r²SCAN predicts that F6 Sr1 Tc1 [R-3] has a mean Bader basin volume (Sr) of 16.6 Å³, a mean Bader basin volume (Tc) of 10.3 Å³ and a mean Bader basin volume (F) of 12.8 Å³.